r2SCAN+rVV10 gives the added Hf atom (originally bonded to 6 F) carrying 3 I (the surface has 3 F fewer) on HfF4(100) with one added HfF4 unit (1.52 nm² cell) a Bader net atomic charge (NAC) of Hf of 2.44 e, an overall QTAIM (Bader) charge of the ligands of -1.46 e, an outward movement of the Hf atom of 0.30 Å, a bond length from the Hf atom to its nearest bonded surface atom of 2.05 Å and a number of bonds still linking the Hf atom to the surface of 3.

r2SCAN+rVV10 gives a hafnium-for-antimony substitution (Hf_Sb) in BiSbTe₃ (space group P2/m) (alloy with ordered site occupancies) a Bader charge of the Hf atom in charge state +1 of 1.84 e.